Formula & Space group & System & Functional & Remark & Substitutional energy [eV] \\
\hline
MoS$_{2}$Se$_{2}$W & P-6m2 & Sb$_{\mathrm{W}}$ center, 1 in every 4 substituted & PBEsol & doubtful: it includes the strain energy of another functional's geometry & 4.79 \\
beta-Ge3N4 & P63/m & Se substituting for N (site 1 of 2), 1 in 16 & PBE+D3(BJ) & doubtful: it includes the strain energy of another functional's geometry & 3.02 \\
C$_{2}$SiV & P3m1 & Al$_{\mathrm{Si}}$ center, 1 in every 9 substituted & LDA & doubtful: it includes the strain energy of another functional's geometry & 0.27 \\
Cu$_{3}$InO$_{2}$ & R-3m & Cd$_{\mathrm{In}}$ center, 1 in every 4 substituted & PBEsol & - & 0.45 \\
TiP2O7 & Pa-3 & Si substituting for P, 1 in 8 & PBEsol & - & 0.82 \\
BaO$_{6}$SrTiZr & F-43m & Bi$_{\mathrm{Ti}}$ center, 1 in every 4 substituted & r2SCAN & doubtful: it includes the strain energy of another functional's geometry & 8.29 \\
C$_{3}$Ta$_{4}$ & R3m & Cl$_{\mathrm{C}}$ center (site 1 of 3), 1 in every 12 substituted & r2SCAN & doubtful: it includes the strain energy of another functional's geometry & 4.43 \\
Al$_{5}$GaSb$_{6}$ & P3m1 & Si$_{\mathrm{Al}}$ center (site 1 of 5), 1 in every 15 substituted & PBEsol+D3 & doubtful: it includes the strain energy of another functional's geometry & 1.35 \\
gallium phosphide & P3m1 & O$_{\mathrm{P}}$ center, 1 in every 18 substituted & MACE-MPA-0 (machine-learned potential) & - & -1.16 \\
RhCuAl2 & P4/mmm & Hg substituting for Al, 1 in 16 & SevenNet-0 (machine-learned potential) & doubtful: it relaxed to a cell whose proportions differ from the given one's by over 8% & 1.67 \\
Al$_{5}$As$_{3}$Sb$_{2}$ & C2 & Se$_{\mathrm{Sb}}$ center, 1 in every 6 substituted & PET-OMAD-S (machine-learned potential) & - & -0.97 \\
Hg$_{3}$Zr & Pm-3m & Cu$_{\mathrm{Zr}}$ center, 1 in every 8 substituted & PBE & doubtful: it includes the strain energy of another functional's geometry & 1.82 \\
Mg2CdZn3O6 & P3m1 & P substituting for O (site 5 of 6), 1 in 18 & PBEsol & doubtful: it includes the strain energy of another functional's geometry & 4.34 \\
pyrite-type CdS$_{2}$ & - & Br$_{\mathrm{S}}$ center, 1 in every 16 substituted & PBEsol & - & 0.44 \\
infinite-layer CaCuO$_{2}$ & - & Sb$_{\mathrm{Ca}}$ center, 1 in every 8 substituted & LAK & doubtful: it includes the strain energy of another functional's geometry & 4.96 \\
TaNbN & P31m & O substituting for N (site 1 of 2), 1 in 9 & r2SCAN & - & -0.53 \\